We ran r2SCAN on Bi2Rh2Sc7 [Imm2, orthorhombic] and found that its states at the Fermi level is 0.69 per eV per atom.

We ran r2SCAN on AuC2Hf4N [R-3m, rhombohedral] and found that its electrons per atom (filled shells, N 2p) is 4.2 and its band centre from the Fermi level (filled shells, N 2p) is -5.00 eV.

We ran r2SCAN on AlCsF6Pd [Pnma, orthorhombic] and found that its formation energy is -2.93 eV/atom.

We ran r2SCAN on BCFe2Sc [Cmcm, orthorhombic] and found that its states at the Fermi level is 0.34 per eV per atom.

When O14P4Ru2Tl [P-1, triclinic] is calculated with HSE06, the theoretical least direct gap is 1.05 eV.

We ran r2SCAN on ordered V3In0.5Ga0.5 [Pm-3, cubic] and found that its field gradient Vzz (V) is -1.33 ×10²¹ V/m², its field gradient's asymmetry (V) is 0.16, its quadrupole coupling size (V) is 1.67 MHz, its highest NQR line (V) is 0.358 MHz, its field gradient Vzz (In) is 1.24 ×10²¹ V/m² and its field gradient's asymmetry (In) is 0.00.

When HfSe6Zr2 [P-31m, trigonal] is calculated with r²SCAN+rVV10 shifted to the HSE06 gap, the refractive index at 589 nm (across c) is 4.87 and the refractive index at 589 nm (along c) is 3.90.

When AlPd2Zr [P63/mmc, hexagonal] is calculated with r2SCAN, the mean Bader charge (Pd) is -1.69 e, the mean Bader charge (Zr) is 1.77 e and the mean Bader charge (Al) is 1.61 e.

When C2Lu2Re [Pnma, orthorhombic] is calculated with r2SCAN, the volume is 15.4 Å³/atom.

We ran r²SCAN+rVV10 shifted to the HSE06 gap on C12H10Cl2NNaO5 [P-1, triclinic] and found that its theoretical onset above band gap is 0.93 eV, its onset of direct absorption at 10 per μm is 3.17 eV, its direct absorption at 589 nm is 0.00 per μm and its efficiency of an ideal solar cell 0.5 μm thick by direct absorption is 4.5 %.

We ran r2SCAN on MnRh3Ti4 [P4/mmm, tetragonal] and found that its elastic constant (C11) is 325 GPa, its elastic constant (C12) is 118 GPa, its elastic constant (C13) is 177 GPa, its elastic constant (C33) is 254 GPa, its elastic constant (C44) is 63.0 GPa and its elastic constant (C66) is 61.6 GPa.

We ran r2SCAN on Au8Pd2Pt [C2/m, monoclinic] and found that its colour CIELAB (L*) is 80, its colour CIELAB (a*) is 1, its colour CIELAB (b*) is 4 and its colour CIELAB (C*) is 4.